| compound | symmetry | theory | hole effective mass in the ab plane [m0] | hole effective mass along c [m0] |
|---|---|---|---|---|
| trigonal Ba$_4$LaTiNb$_3$O$_{15}$ | P3m1, No. 156 | r²SCAN | 3.6 | 17 |